DFT (LDA) predicts that a sheet of Sn4Ge4Se5Te3 [Pm] (1-layer slab) (remark: doubtful) has an ionization potential of 4.40 eV. HSEsol gives the (100) face of lithium barium thorium sulfide Li2Ba2ThS5 [C2/m] (12.0-Å-thick slab) an ionization potential of 5.39 eV. HISS gives the (110) face of thallium copper tin selenide Tl2Cu2SnSe4 [Fmm2] (16.0-Å-thick slab) an ionization potential of 6.17 eV. DFT-PBEsol predicts that the (001) face of cadmium gallium tin oxide CdGa2SnO6 [C2/c] (11.1-Å-thick slab) has an ionization potential of 6.23 eV. DFT-HSE06 predicts that the (001) face of rhodium tantalum oxide RhTaO4 [P2/c] (7.7-Å-thick slab) has an ionization potential of 6.77 eV. HISS+SOC gives a sheet of aluminum telluride Al2Te5 [C2/m] (2 layers thick) an ionization potential of 5.35 eV. SOGGA gives the (001) face of zinc tungsten oxide Zn2WO4 [C2/c] (10.8-Å-thick slab) (remark: doubtful: the cells may differ in a second way, such as a distortion that only some of them made, so their differences needn't come from the stated change) an ionization potential of 5.07 eV. rVV10 gives a sheet of Mo2S3Te [C2/m] (3 layers thick) (remark: doubtful) an ionization potential of 4.51 eV. DFT-HSE06 predicts that a Ca4N2ClI(11-20) slab [R-3m] (3.7-Å-thick slab) has an ionization potential of 3.56 eV. DFT-PBEsol predicts that a CsBrF6(11-20) slab [R-3m] (14.4-Å-thick slab) has an ionization potential of 8.03 eV. r2SCAN+D3(BJ) gives a PbCsCl2Br(101) slab [P4/mbm] (9.4-Å-thick slab) an ionization potential of 6.16 eV. DFT (LDA) gives the (010) face of gallium aluminum phosphide Ga2AlP3 [Cc] (5.8-Å-thick slab) an ionization potential of 5.62 eV. PBEsol+D3(BJ) gives the (10-10) face of calcium zinc oxide CaZnO2 [P3121] (6.3-Å-thick slab) an ionization potential of 4.53 eV. HSE06+D3(BJ) predicts that a sheet of VPt2S3Se3 [Cm] (2 layers) (remark: doubtful: this k-mesh is coarse for a metal) has an ionization potential of 5.53 eV. HSEsol gives the (100) surface of CdZn3O4 [I-42m] (9.4 Å film) an ionization potential of 7.25 eV. HSEsol gives a (010) film of mercury zinc sulfide Hg3ZnS4 (film thickness ~8 Å, plane indexed on the ordered lattice, Te replacing the outermost S atoms) an ionization potential of 5.48 eV. HSE06@PBE gives a GaAl2B3N6(10-10) slab [P31m] (4.3-Å-thick slab) an ionization potential of 5.86 eV. DFT-PBEsol gives the (100) face of calcium platinum hydride CaPtH4 [Immm] (11.6-Å-thick slab) an ionization potential of 5.03 eV. r2SCAN+D3(BJ) predicts that a sheet of Pt2HfSe3Te3 [Cm] (1-layer slab) (remark: doubtful) has an ionization potential of 4.76 eV. DFT-HSE06 predicts that the (110) face of lutetium tantalum oxide LuTaO4 [C2/m] (11.3-Å-thick slab) has an ionization potential of 7.56 eV. r2SCAN+rVV10 gives the (010) face of rubidium strontium tantalum oxide RbSr2TaO5 [Immm] (12.5-Å-thick slab) an ionization potential of 5.09 eV. DFT-HSE06 predicts that the (001) surface of BaAgSbSe3 [P21/m] (9.0 Å film) has an ionization potential of 5.82 eV. HISS predicts that the (100) surface of GaAlBAs3 [Imm2] (9.4 Å film) has an ionization potential of 5.34 eV. GAM gives the (100) face of mercury phosphide HgP2 [Pna21] (14.7-Å-thick slab) an ionization potential of 4.74 eV.